Computed values

Task: estimate the r2SCAN result for the (001) surface of MnNi2Al3 in P4/mmm (ending in Al over Ni, Al and Ni).
Answer: E_vac − EF 4.09 eV

Task: estimate the r2SCAN result for a (111)-oriented NbFeSb half-Heusler surface (Nb-terminated, with Fe beneath).
Answer: E_vac − EF 3.37 eV

Q: What does r2SCAN give for a (01-1)-oriented CuNiF5 surface in P-1 (F-terminated, with F and CuNiF beneath)?
A: The E_vac − EF is 8.62 eV.

Task: estimate the r2SCAN result for a (10-12)-oriented BiRhGeO6 surface in P-31c (terminated by 2 O, with 2 O and RhGe beneath).
Answer: E_vac − EF 6.15 eV

Task: estimate the r2SCAN result for a (001)-oriented Y2Zn3Ge surface in Fmmm (ZnGe-terminated, with 2 Zn beneath).
Answer: E_vac − EF 4.36 eV

Q: What does r2SCAN give for a (0001)-oriented LaZnSn surface in P63/mmc (Zn-terminated, with Sn beneath)?
A: The E_vac − EF is 4.74 eV.

Q: What does r2SCAN give for a (100)-oriented Y4ZrN5 surface in I4/m (terminated by half a layer of ZrN, with YN beneath)?
A: The E_vac − EF is 1.87 eV.

Q: What does r2SCAN give for a (01-12)-oriented GdAl3 surface in R-3m (Al-terminated, with Gd beneath)?
A: The E_vac − EF is 3.78 eV.

Q: What does r2SCAN give for a (010)-oriented TiNiIrPt surface in Pmmm (TiPt-terminated, with NiIr beneath)?
A: The E_vac − EF is 4.89 eV.

Task: estimate the r2SCAN result for a (111)-oriented MgCu2-type BaPd2 surface (Pd-terminated, with Ba beneath).
Answer: E_vac − EF 2.40 eV

Q: What does r2SCAN give for the (110) surface of NiIr2 in Immm (ending in NiIr2 over NiIr2)?
A: The E_vac − EF is 5.43 eV.

Task: estimate the r2SCAN result for a (100)-oriented Sr3CuFe2O8 surface in Pmmm (CuFe2O6-terminated, with Sr3O2 beneath).
Answer: E_vac − EF 6.13 eV